Computed values

MACE-MPA-0 (machine-learned potential) run on As4 Hf2 Ni2 Pd2 V1 (space group Pm), In_{Pd} (10-fold site), sublattice concentration 1/6 finished: substitutional energy = 1.76 eV
PET-OMat-S (machine-learned potential) run on BaZnAl3 (space group I4mm), Sn substituting for Al (5-fold site), 1 in 15 finished: substitutional energy = -0.37 eV
SCAN+rVV10 run on Fe13 Ge3 (space group Pm-3m), Os_{Fe} (site 2 of 4), sublattice concentration 1/26 (remark: doubtful: it includes the strain energy of another functional's geometry) finished: substitutional energy = 0.69 eV
r²SCAN run on orthorhombic antiperovskite Sr3SiO, Sn_{Si}, sublattice concentration 1/8 finished: substitutional energy = -0.88 eV
r²SCAN run on orthorhombic Sb2S3, Ni_{Sb} (5-fold site), sublattice concentration 1/16 (remark: doubtful: it includes the strain energy of another functional's geometry) finished: substitutional energy = 0.78 eV
SCAN+rVV10 run on Cd1 Mg3 Te4 (space group P-4m2), Sb_{Te} (next to 2 Cd and 2 Mg), sublattice concentration 1/16 (remark: doubtful: it includes the strain energy of another functional's geometry) finished: substitutional energy = 2.09 eV
LDA run on Pb2 S3 Se3 Sn4 (space group P2/m), Ga_{Sn} (site 1 of 2), sublattice concentration 1/8 (remark: doubtful: it includes the strain energy of another functional's geometry) finished: substitutional energy = 0.24 eV
GGA-PBEsol run on Cd1 Mg1 Se4 Zn2 (space group I-42m), Cu_{Mg}, sublattice concentration 1/5 finished: substitutional energy = 2.71 eV